Calculated properties

Q: What does HSE06 give for Zn_Si defect near the interface between amorphous SiO2 and the amorphous InGaZnO4 beneath it (2.3 Å from interface 1 in a-SiO2, coordinated by 4 O) (remark: one site in one model; includes a wider rearrangement of the stack; involves a charge at which the stack's own anions bond to each other; not converged with the cell's size; this method missed its lab check; includes rebonding)?
A: The vertical charge transition level above the VBM of amorphous InGaZnO4 (charge +1 → 0) is 3.23 eV, the E_relax after vertical transition (+1 → 0) is 1.84 eV, the vertical charge transition level above the VBM of amorphous InGaZnO4 (charge 0 → +1) is -0.06 eV, the E_relax after vertical transition (0 → +1) is 1.46 eV and the ΔQ between the relaxed geometries of charge states +1 and 0 is 15.0 amu^½ Å.